Computed values

formula	symmetry	case	theory	remark	result
PrY3S6	P21/m	-	r²SCAN	-	phonon free energy at 50 K 35 meV/atom; phonon free energy at 100 K 33 meV/atom; phonon free energy at 200 K 16 meV/atom; phonon free energy at 298 K -10 meV/atom; phonon free energy at 600 K -134 meV/atom; phonon free energy at 1000 K -356 meV/atom
Nd₃UO₆Cl₃	No. 176	-	r²SCAN	-	maximum phonon wavenumber 713 cm-1; mean phonon frequency 262 cm-1; TD derived from the average phonon frequency 503 K; largest frequency gap in the phonon band structure 87 cm-1; zero-point energy (ZPE) 48.7 meV/atom; constant-volume specific heat (Cv, 298 K) 0.316 J/(g K)
Sn₅S₆	No. 12	-	r²SCAN+rVV10	-	nearest-neighbour bond length d(Sn–S) 2.70 Å
Rb₂BeF₄	No. 62	-	r²SCAN	-	Psp 0.0 μC cm⁻²
shcherbinaite (V₂O₅)	-	at 600 kelvin	r²SCAN+rVV10	-	median group velocity vg of the heat carriers in the direction of maximum thermal conductivity 3.1 km s⁻¹; median τ of heat-carrying phonons along the κ_max direction 1.5 ps
Hf₂RuPdSb₂	No. 122	-	r²SCAN with spin–orbit coupling	The undoped crystal's own electrons and holes change the coefficient by 10 μV/K or more up to 10¹⁸ per cm³ at 900 K, and the second set's often at heavier doping and lower temperature too. Those values hang on the gap, and on giving electrons and holes the same relaxation time. HSE06 gives these bands a gap of 1.12 eV	thermopower of the undoped material at 600 K assuming DOS-proportional scattering -93 μV K⁻¹; thermopower of the undoped material at 900 K assuming DOS-proportional scattering -123 μV K⁻¹
double perovskite LiLa₂SbO₆	-	-	r²SCAN	-	phonon free energy at 50 K 60 meV/atom; phonon free energy at 100 K 58 meV/atom; phonon free energy at 200 K 47 meV/atom; phonon free energy at 298 K 29 meV/atom; phonon free energy at 600 K -65 meV/atom; phonon free energy at 1000 K -245 meV/atom
TlBiTe₂	No. 166	free carriers (electrons)	HSE06 with spin–orbit coupling	-	largest ratio of power factor to scattering time at room temperature with a thermopower of at least 100 μV/K in magnitude 7.1 ×10¹⁰ W/(m K² s); largest ratio of power factor to scattering time at 900 K with a thermopower of at least 100 μV/K in magnitude 53 ×10¹⁰ W/(m K² s)